When wz-CdS (P6_3mc) with Al substituting on 6.25% of the Cd sites, 1.2×10²¹ cm⁻³ (periodically arranged neutral impurities, cell dimensions from r2SCAN+rVV10 for the undoped crystal, no spin-orbit interaction) is calculated with LAK on r2SCAN geometries (remark: not checked against measurements), the free-electron count per dopant is 1.